When the reaction MoCl4(g) → Mo(s) + 2 Cl2(g) is calculated with ωB97M-V with measured sublimation enthalpies (remark: this method missed its lab check), the enthalpy of reaction at 298 K is 3.29 eV. When the reaction Ru(PhEt)(chd)(g) + 14 HCOOH(g) → Ru(s) + 28 CO(g) + 23 H2(g) (PhEt: ethylbenzene, chd: 1,3-cyclohexadiene) is calculated with CCSD(T) with measured sublimation enthalpies, the enthalpy of reaction at 298 K is 20.18 eV.